| Compound | System | Theory | Remark | Result |
|---|---|---|---|---|
| pristine Pt(111) | tricarbonyl(trimethylenemethane)ruthenium adsorbed on a full inhibitor layer of acetic acid (bound by AcOH → C2H3O2* + ½ H2; 7.2 per nm²), cell footprint 1.67 nm² | r2SCAN+rVV10 | - | shortest distance from the molecule's O to an inhibitor's H 2.69 Å; height of the precursor's Ru above the undisturbed layer's top heavy atom 4.1 Å; net Bader charge of the adsorbed molecule -0.02 e |
| Cu2O(100) with bridging OH at an areal density of 5.6/nm², standing in for copper's native oxide | reaction O-[C6H11]* + Ru(EtCp)2 → O-Ru(EtCp)* + [C6H11]EtCp (Ru(EtCp)2 = bis(ethylcyclopentadienyl)ruthenium) at a full inhibitor layer of 3-hexyne (bound by hexyne + H* → C6H11*; 2.8 per nm²), less one molecule per cell,, cell footprint 1.43 nm² | r2SCAN+rVV10 | not checked against measurements; from a constrained structure, not a true saddle | transition-state energy (relative to the separated reactants) 2.81 eV; activation barrier (from the adsorbed state) 3.90 eV |
| pristine Ru(0001) | reaction CoCp2 → C10H9Co* + H* (by C-H scission; CoCp2 = bis(cyclopentadienyl)cobalt) at a full inhibitor layer of bis(dimethylamino)dimethylsilane (bound by SiMe2(NMe2)2 → SiC6H17N2* + ½ H2; 1.9 per nm²), at a gas pressure of 10 Pa, in a 1.57 nm² simulation cell | transition-state theory on rev-vdW-DF2//r2SCAN+rVV10 | not checked against measurements; assumes that the H is carried off; the inhibitors move aside, over an unknown barrier; with estimated vibrations | log10 of the net rate per site in s⁻¹, ignoring competing reactions (150 °C) -6.1; log10 of the net rate per site in s⁻¹, ignoring competing reactions (250 °C) -5.1; log10 of the net rate per site in s⁻¹, ignoring competing reactions (350 °C) -4.4 |
| amorphous HfO2 with 6.7×10¹⁴ OH/cm² | reaction O-H* + HfCl4 → O-HfCl3* + HCl at a full inhibitor layer of pinacolborane (bound by HBpin + H* → BC6H12O2* + H2; 3.3 per nm²), less one molecule per cell,, at a gas pressure of 10 Pa, in a 1.19 nm² simulation cell | transition-state theory on rev-vdW-DF2//r2SCAN+rVV10 | not checked against measurements; from a constrained structure, not a true saddle; one patch of a glass that a learned potential made; the rate leaves out the wait in a deeper state, so may be far too fast; the top may be a constrained point on the way into the layer; with estimated vibrations | Arrhenius activation energy of the reaction from the adsorbed state (250 °C) 0.24 eV; log10 of the rate constant of the reaction from the adsorbed state in s⁻¹ (250 °C) 10.1; log10 of the reverse rate constant in s⁻¹ (250 °C) 8.3; log10 of the reaction probability per collision (250 °C) -2.4 |